Simulation summary

Calculations on Sr2Ir4Ge3As in P-4m2 with DFT (r2SCAN) yield an electrons per atom (filled shells, Ir 5d) of 8.2, a band centre from the Fermi level (filled shells, Ir 5d) of -2.96 eV, an electrons per atom (filled shells, Ge 4s) of 1.5, a band centre from the Fermi level (filled shells, Ge 4s) of -9.41 eV, an electrons per atom (filled shells, Ge 4p) of 2.9 and a band centre from the Fermi level (filled shells, Ge 4p) of -3.94 eV.